{"formula": "a-SiCN:H (39 at.% H, Si36N22C28H54)", "case": "reaction Si-C + HBr → Si-Br + H-C of one molecule with one Si-C bond, at one 1.89 Å bond picked for a low transition state, with the attacked Si bonded to 1 H, 2 N and 1 C, and the leaving C to 1 H and 3 Si at angles of 99°, 112° and 124° to the bond", "xc": "r2SCAN+rVV10", "remark": "this method missed its lab check on reaction energies; the glass is a bond-switching model", "ΔG of reaction at 25 °C, 1 bar per gas [eV]": -0.16, "ΔG of reaction at 400 °C, 1 bar per gas [eV]": 0.43, "ΔG of reaction at 900 °C, 1 bar per gas [eV]": 1.20}
{"formula": "amorphous carbon-doped silicon oxide (SiCOH) with a methyl/Si molar ratio of two thirds (represented by Si27C18O45H54)", "case": "reaction Si-O + H2S → Si-SH + H-O of one molecule with one Si-O bond, one bond selected for low E_TS, r = 1.63 Å, CN(attacked Si) = 4 O, CN(leaving O) = 2 Si, θ(Si–O–Si) = 126°", "xc": "r2SCAN+rVV10", "remark": "this method missed its lab check on reaction energies; the glass is a bond-switching model", "ΔG of reaction at 25 °C, 1 bar per gas [eV]": 0.74, "ΔG of reaction at 400 °C, 1 bar per gas [eV]": 1.31, "ΔG of reaction at 900 °C, 1 bar per gas [eV]": 2.02}